First-principles data

When rhombohedral Sn4Pt2Pd (R-3m) is calculated with r2SCAN, the spectral width of the hyperbolic regime is 0.00 eV and the average interband ε₂ between 800 and 2500 nm is 32.
We ran r2SCAN on Y3Mg3Au2Ga (P-62m) and found that its spectral width of the hyperbolic regime is 0.00 eV and its average interband ε₂ between 800 and 2500 nm is 34.
We ran r2SCAN on tetragonal ZnRh2Mg (P4/mmm) and found that its spectral width of the hyperbolic regime is 0.00 eV and its average interband ε₂ between 800 and 2500 nm is 22.
We ran r2SCAN+U+rVV10 on trigonal IrMnBr6 (P-31m) and found that its spectral width of the hyperbolic regime is 0.00 eV and its average interband ε₂ between 800 and 2500 nm is 2.6.
We ran r2SCAN on LaPtCuAl2 (P4/nmm) and found that its spectral width of the hyperbolic regime is 0.00 eV and its average interband ε₂ between 800 and 2500 nm is 37.
We ran r2SCAN on orthorhombic AlNi2 (Pnma) and found that its spectral width of the hyperbolic regime is 0.00 eV and its average interband ε₂ between 800 and 2500 nm is 44.
When Y3Ru2Pd (P4/mmm) is calculated with r2SCAN, the spectral width of the hyperbolic regime is 0.00 eV and the average interband ε₂ between 800 and 2500 nm is 33.
We ran r2SCAN on tetragonal GaZn4Pt5 (P4/mmm) and found that its spectral width of the hyperbolic regime is 0.00 eV and its average interband ε₂ between 800 and 2500 nm is 17.
We ran r2SCAN on HfTiTa14 (Cmmm) and found that its spectral width of the hyperbolic regime is 0.00 eV and its average interband ε₂ between 800 and 2500 nm is 27.
When Gd2RuPt (P4/mmm) is calculated with r2SCAN, the spectral width of the hyperbolic regime is 0.00 eV and the average interband ε₂ between 800 and 2500 nm is 44.
When tetragonal IrMgGe (P4/nmm) is calculated with r2SCAN, the spectral width of the hyperbolic regime is 0.00 eV and the average interband ε₂ between 800 and 2500 nm is 9.2.
We ran r2SCAN+rVV10 on tetragonal Bi4Pd (P4/nbm) and found that its spectral width of the hyperbolic regime is 0.00 eV and its average interband ε₂ between 800 and 2500 nm is 51.
When Ba3Sn9Bi2 (Immm) is calculated with r2SCAN, the spectral width of the hyperbolic regime is 0.00 eV and the average interband ε₂ between 800 and 2500 nm is 42.
We ran r2SCAN on Sr3Ga2 (C2/c) and found that its spectral width of the hyperbolic regime is 0.00 eV and its average interband ε₂ between 800 and 2500 nm is 26.
We ran r2SCAN on hexagonal GaLaSi (P6_3/mmc) and found that its spectral width of the hyperbolic regime is 0.00 eV and its average interband ε₂ between 800 and 2500 nm is 37.
We ran r2SCAN on CsPd2Hg (R-3m) and found that its spectral width of the hyperbolic regime is 0.69 eV and its average interband ε₂ between 800 and 2500 nm is 5.7.
We ran r2SCAN on hexagonal SnFe3Zr2 (P6_3/mmc) and found that its spectral width of the hyperbolic regime is 0.00 eV and its average interband ε₂ between 800 and 2500 nm is 41.
We ran r2SCAN on LaPtInGa2 (P4/nmm) and found that its spectral width of the hyperbolic regime is 0.00 eV and its average interband ε₂ between 800 and 2500 nm is 29.
When monoclinic Al2CuLa8 (C2/m) is calculated with r2SCAN, the spectral width of the hyperbolic regime is 0.00 eV and the average interband ε₂ between 800 and 2500 nm is 53.
We ran r2SCAN on hexagonal AlPtO2 (P6_3/mmc) and found that its spectral width of the hyperbolic regime is 1.48 eV and its average interband ε₂ between 800 and 2500 nm is 7.4.
We ran r2SCAN on tetragonal GaMg7 (I4/mmm) and found that its spectral width of the hyperbolic regime is 0.00 eV and its average interband ε₂ between 800 and 2500 nm is 71.
We ran r2SCAN on hexagonal AlMo4GeC2 (P-6m2) and found that its spectral width of the hyperbolic regime is 0.00 eV and its average interband ε₂ between 800 and 2500 nm is 35.
We ran r2SCAN on hexagonal NiDyP (P6_3/mmc) and found that its spectral width of the hyperbolic regime is 0.00 eV and its average interband ε₂ between 800 and 2500 nm is 17.
We ran r2SCAN+rVV10 on hexagonal WTaSe4 (P-6m2) and found that its spectral width of the hyperbolic regime is 0.17 eV and its average interband ε₂ between 800 and 2500 nm is 1.9.
When tetragonal CuIrYSi2 (I-4m2) is calculated with r2SCAN, the spectral width of the hyperbolic regime is 0.00 eV and the average interband ε₂ between 800 and 2500 nm is 37.
We ran r2SCAN on Ca2Mg6In3 (P-62m) and found that its spectral width of the hyperbolic regime is 0.00 eV and its average interband ε₂ between 800 and 2500 nm is 49.
We ran r2SCAN on hexagonal GaAgMg (P-6m2) and found that its spectral width of the hyperbolic regime is 0.00 eV and its average interband ε₂ between 800 and 2500 nm is 30.
When monoclinic ZnRu2La6 (C2/m) is calculated with r2SCAN, the spectral width of the hyperbolic regime is 0.00 eV and the average interband ε₂ between 800 and 2500 nm is 45.
We ran r2SCAN on tetragonal GaInAu2Sr (P4/nmm) and found that its spectral width of the hyperbolic regime is 0.00 eV and its average interband ε₂ between 800 and 2500 nm is 45.
We ran r2SCAN on hexagonal IrSrGe (P6_3/mmc) and found that its spectral width of the hyperbolic regime is 0.20 eV and its average interband ε₂ between 800 and 2500 nm is 10.
When rhombohedral Mg9La2Ba (R-3m) is calculated with r2SCAN, the spectral width of the hyperbolic regime is 0.00 eV and the average interband ε₂ between 800 and 2500 nm is 42.
We ran r2SCAN on monoclinic Al3Au2Ca2 (C2/m) and found that its spectral width of the hyperbolic regime is 0.00 eV and its average interband ε₂ between 800 and 2500 nm is 31.